Calculated properties

crystal  case  functional  remark  penetration of the Fermi level into the valence band [eV]  depth of the Fermi level below the CBM [eV]
GaSb (F-43m) with Mg on 3.12% of the Ga sites (5.5×10²⁰ cm⁻³)  periodic array of neutral dopants, at the undoped r2SCAN+rVV10 lattice, no spin-orbit coupling  TASK on r²SCAN geometries  not checked against measurements  0.257  1.184